| Crystal | Space group | Functional | Result | lab value |
|---|---|---|---|---|
| C32H28Cl2CuN4 | P-1 | r²SCAN+rVV10 shifted to the HSE06 gap | refractive index for 589 nm light polarised at an angle of 21° to the b-axis 1.71; principal index of refraction at λ = 589 nm with vibration direction 40° from c 1.90; principal index of refraction at λ = 589 nm with vibration direction 51° from c 1.95 | - |
| LiMnF$_4$·H$_2$O | #62 | r²SCAN+U shifted to the HSE06 gap | index of refraction for a-polarized light (589 nm) 1.57; real part of the refractive index for E ∥ b at 589 nm 1.57; refractive index at 589 nm for light polarized along c 1.55 | - |
| Na$_2$LiOCl | #123 | r²SCAN shifted to the HSE06 gap | ordinary refractive index at 589 nm 1.66; refractive index at 589 nm for light polarized along c 1.63 | - |
| hexagonal NdPO$_4$ | - | r²SCAN shifted to the HSE06 gap | ordinary refractive index at 589 nm 1.64; refractive index at 589 nm for light polarized along c 1.71 | NdPO4 (monazite, P21/c): refractive index 1.793 (at 589 nm, least principal value, natural mineral), refractive index 1.86 (at 589 nm, greatest principal value, natural mineral) |
| NaLiCuBr3 | P21/m | r²SCAN shifted to the HSE06 gap | refractive index at 589 nm for light polarized along c 1.83; RI (589 nm, ⊥ bc plane) 1.85; real part of the refractive index for E ∥ b at 589 nm 1.86 | - |
| NaAlSe2 | C2/c | r²SCAN shifted to the HSE06 gap | n(589 nm) nearly ⊥ ab 2.24; real part of the refractive index for E ∥ b at 589 nm 2.26; refractive index at 589 nm for light polarized at 3° to a 2.27 | - |
| Bi$_2$Si$_2$O$_7$ | #12 | r²SCAN shifted to the HSE06 gap | principal index of refraction at λ = 589 nm with vibration direction 5° from c 1.97; real part of the refractive index for E ∥ b at 589 nm 2.03; refractive index at 589 nm nearly parallel to a* 2.06 | - |
| RbScPuBr6 | P-31c | r²SCAN+rVV10 shifted to the HSE06 gap | ordinary refractive index at 589 nm 1.76; refractive index at 589 nm for light polarized along c 1.89 | - |
| C$_{12}$H$_{14}$MgN$_4$O$_{10}$ | #2 | r²SCAN+rVV10 shifted to the HSE06 gap | refractive index for 589 nm light polarised at an angle of 46° to the b-axis 1.46; principal index of refraction at λ = 589 nm with vibration direction 36° from c 1.80; refractive index at 589 nm for light polarized at 42° to a 1.85 | - |
| KGaUCl6 | P-31c | r²SCAN+U shifted to the HSE06 gap | ordinary refractive index at 589 nm 1.78; refractive index at 589 nm for light polarized along c 1.72 | - |
| CaSbAsO$_6$ | #163 | r²SCAN shifted to the HSE06 gap | ordinary refractive index at 589 nm 1.86; refractive index at 589 nm for light polarized along c 1.79 | - |
| MgNb$_2$O$_4$ | #57 | r²SCAN shifted to the HSE06 gap | index of refraction for a-polarized light (589 nm) 3.47; real part of the refractive index for E ∥ b at 589 nm 2.16; refractive index at 589 nm for light polarized along c 3.46 | - |
| NaBi$_2$ScO$_6$ | #146 | r²SCAN shifted to the HSE06 gap | ordinary refractive index at 589 nm 2.58; refractive index at 589 nm for light polarized along c 2.68 | - |
| ordered Hf$_{0.75}$Ti$_{0.25}$O$_2$ | #2 | r²SCAN shifted to the HSE06 gap | refractive index for 589 nm light polarised at an angle of 10° to the b-axis 2.14; refractive index at 589 nm for light polarized at 26° to a 2.22; principal index of refraction at λ = 589 nm with vibration direction 16° from c 2.23 | - |
| BaErCuS$_3$ | #63 | r²SCAN shifted to the HSE06 gap | index of refraction for a-polarized light (589 nm) 2.57; real part of the refractive index for E ∥ b at 589 nm 2.49; refractive index at 589 nm for light polarized along c 2.56 | - |
| C$_{14}$H$_{14}$ClNO$_5$ | #4 | r²SCAN+rVV10 shifted to the HSE06 gap | real part of the refractive index for E ∥ b at 589 nm 1.61; refractive index at 589 nm for light polarized at 15° to a 1.71; principal index of refraction at λ = 589 nm with vibration direction 11° from c 1.87 | - |
| RaCr(PO4)2 | C2/m | r²SCAN+U shifted to the HSE06 gap | refractive index at 589 nm for light polarized at 37° to a 1.75; principal index of refraction at λ = 589 nm with vibration direction 43° from c 2.11; real part of the refractive index for E ∥ b at 589 nm 2.17 | - |
| ordered Hg$_{0.5}$Cd$_{0.5}$Br | #166 | r²SCAN+rVV10 shifted to the HSE06 gap | ordinary refractive index at 589 nm 2.32; refractive index at 589 nm for light polarized along c 2.30 | - |
| Na$_3$AlB$_4$O$_9$ | #11 | r²SCAN shifted to the HSE06 gap | refractive index at 589 nm for light polarized at 34° to a 1.53; real part of the refractive index for E ∥ b at 589 nm 1.55; principal index of refraction at λ = 589 nm with vibration direction 25° from c 1.57 | - |
| CsHgAsO$_4$ | #11 | r²SCAN shifted to the HSE06 gap | principal index of refraction at λ = 589 nm with vibration direction 38° from c 1.78; real part of the refractive index for E ∥ b at 589 nm 1.81; refractive index at 589 nm for light polarized at 21° to a 1.90 | - |
| BaLaCuO$_4$ | #107 | r²SCAN shifted to the HSE06 gap | ordinary refractive index at 589 nm 4.41; refractive index at 589 nm for light polarized along c 3.16 | - |
| CsLaNiBr6 | P312 | r²SCAN+U+rVV10 shifted to the HSE06 gap | ordinary refractive index at 589 nm 1.81; refractive index at 589 nm for light polarized along c 1.77 | - |
| Ca$_2$MnGeO$_6$ | #14 | r²SCAN+U shifted to the HSE06 gap | principal index of refraction at λ = 589 nm with vibration direction 52° from c 2.39; real part of the refractive index for E ∥ b at 589 nm 2.40; refractive index at 589 nm for light polarized at 17° to a 2.41 | - |
| Zn(NH$_3$)CO$_3$ | #33 | r²SCAN+rVV10 shifted to the HSE06 gap | index of refraction for a-polarized light (589 nm) 1.61; real part of the refractive index for E ∥ b at 589 nm 1.58; refractive index at 589 nm for light polarized along c 1.52 | - |